{"formula": "K6NbAs4", "sg": "P63mc", "xc": "hybrid DFT (HSE06)", "calculated band gap [eV]": 0.00}
{"formula": "La3Ir2Pd2Ge4", "sg": "Immm", "case": "193Ir nuclear gamma resonance (NGR) spectrum", "xc": "DFT (r2SCAN)", "isomer shift against Ir metal (Ir) [mm/s]": -0.45}
{"formula": "MgNi4Ga8", "sg": "I4/mmm", "xc": "DFT (r2SCAN)", "colour CIELAB (L*)": 79, "colour CIELAB (a*)": 2, "colour CIELAB (b*)": 2, "colour CIELAB (C*)": 3}
{"formula": "GaSnAsO6", "sg": "P-31c", "xc": "r2SCAN shifted to the HSE06 gap", "onset of direct absorption at 1 per μm [eV]": 3.26, "calculated onset above band gap [eV]": 0.14, "onset of direct absorption at 10 per μm [eV]": 5.60, "direct absorption at 589 nm [per μm]": 0.00, "efficiency of an ideal solar cell 0.5 μm thick by direct absorption [%]": 2.2}
{"formula": "HfFe4B2", "sg": "P42/mnm", "xc": "DFT (r2SCAN)", "interband ε2 (0.5 eV)": 85, "interband ε2 (0.75 eV)": 48, "interband ε2 (1 eV)": 37, "interband ε2 (1.25 eV)": 31, "interband ε2 (1.5 eV)": 31, "interband ε2 (2 eV)": 21}
{"formula": "YHfCu2Ga2", "sg": "P-6m2", "xc": "DFT (r2SCAN)", "sizes of spin moments (with spin-orbit coupling, Y) [μB]": 0.16, "net spin moment (with spin-orbit coupling) [μB per formula unit]": 0.77}
{"formula": "La2HBr3", "sg": "C2/m", "xc": "r2SCAN+rVV10", "distance to the next valence band of its spin [eV]": 0.11}
{"formula": "RbPuO3Cl", "sg": "P21/m", "xc": "DFT (r2SCAN)", "nearest neighbours (Pu–O) [Å]": 1.77, "nearest neighbours (Rb–O) [Å]": 2.84, "nearest neighbours (Cl–O) [Å]": 2.94}